Computed values

AuMgCu2 (P4/mmm, #123)
functional: LAK
E_f: -0.2 eV atom⁻¹

CaPdAg4 (F-43m, #216)
functional: BLYP
E_f: -0.3 eV atom⁻¹

Zr4AsN2S (P-6m2)
functional: mBEEF
remark: doubtful: it includes the strain energy of another functional's geometry
E_f: -1.6 eV atom⁻¹

Mg3HgSe2Te2 (R3m)
functional: HSE06
E_f: -1.0 eV atom⁻¹

GaIn3BAs5 (Cm, #8)
functional: AM05
remark: doubtful: it includes the strain energy of another functional's geometry
E_f: -0.1 eV atom⁻¹

TiWGeSi3 (P4mm, #99)
functional: r2SCAN
E_f: -0.2 eV atom⁻¹

Al2GeTe (I-42d, #122)
functional: r2SCAN+rVV10
E_f: -0.3 eV atom⁻¹

BaPdAgCd (R3m, #160)
functional: r2SCAN
E_f: -0.4 eV atom⁻¹

BaAu2O4 (I41/a, #88)
functional: r2SCAN+D3(BJ)-ATM
E_f: -1.2 eV atom⁻¹

MgY3S (Pm-3m, #221)
functional: HSE06
E_f: -0.9 eV atom⁻¹

ZrAuGa (P63mc, #186)
functional: r2SCAN+SOC
E_f: -0.7 eV atom⁻¹

LiTaRuPb (F-43m)
functional: r2SCAN
E_f: -0.1 eV atom⁻¹